Crystal	Space group	System	measured	Theory	Remark	Result
dimanganese nitride	P63/mmc	-	-	HSE06 hybrid DFT	-	volume 8.5 Å³/atom
Br5CrLi2O	Cm	-	-	HSE06 hybrid DFT	-	net magnetic moment 0.11 μB/atom
AlInMg6	P4/mmm	-	-	r2SCAN meta-GGA	-	formation energy -0.05 eV/atom
In2NbRh4Ta3	Amm2	-0.8% biaxial strain parallel to (010)	-	rev-vdW-DF2	-	density of states within about 0.2 eV of the Fermi level 0.777 states/eV per atom
MgO6Pt2Zn	R3	-	-	r²SCAN+D3(BJ)	-	static dielectric constant 12.3
Ga2In3N5	R3m	-	-	DFT (PBEsol)	-	lowest optical phonon at the zone centre (negative if imaginary) 54.29 cm⁻¹
CuAu-ordered AlAs2Ga	-	at a pressure of 2 GPa	Al0.5Ga0.5As (alloy, F-43m) at ambient pressure: thermal conductivity = 11 W/(m K) (alloy)	PET-OMat-S (machine-learned potential)	-	mean lattice thermal conductivity at 300 K 36.39 W/(m K); lattice thermal conductivity across the c axis at 300 K 37.19 W/(m K); lattice thermal conductivity along the c axis at 300 K 34.79 W/(m K); mean lattice thermal conductivity at 300 K with a single isotope of each element 36.91 W/(m K)
CaPb4S3Se2	C2/m	-	-	PET-OMat-S (machine-learned potential)	-	formation energy -0.85 eV/atom
In3Ti4	P6/mmm	-	-	r2SCAN meta-GGA	-	volume 19.1 Å³/atom
BiBr5ClHgRb	P1	-	-	DFT-LDA	doubtful: it includes the strain energy of another functional's geometry	energy of mixing from RbHgBiBr6 and RbHgBiCl6 in the P312 structure -1.984 meV/atom
BeZnS2	P-4m2	-1.5% uniaxial strain along [001]	-	DFT (PBEsol)	without LO-TO splitting	highest zone-center phonon frequency 567 cm-1
CuScSe3Zn	Cm	same cell size and shape as CuZnGaSe3	-	TASK	-	calculated band gap 1.71 eV
NiPt2W	Pmmm	-	-	HSEsol+SOC	-	density of states within about 0.2 eV of the Fermi level 0.494 states/eV per atom; mean Fermi velocity 6.066 10⁵ m/s
Al5P4Sb	I-4	-4.5% biaxial strain in the (001) plane	-	PET-OMAD-S (machine-learned potential)	-	energy relative to the unstrained cell 32.36 meV/atom; mean in-plane stress, positive in tension -5.503 GPa
As4TiV3Zr4	C2/m	-	-	DFT (PBEsol)	-	bulk modulus 164 GPa
Ba2H6Os	Fm-3m	-	-	WC	without LO-TO splitting	highest zone-center phonon frequency 1853 cm-1